First-principles data

## PbCd<sub>3</sub>S<sub>4</sub> (Pm-3m, #221)
MACE-MPA-0 (machine-learned potential) results
remark: doubtful: the cell and its end members may not have kept one structure
formation energy referenced to the Fm-3m phases of PbS and CdS: 45.04 meV/atom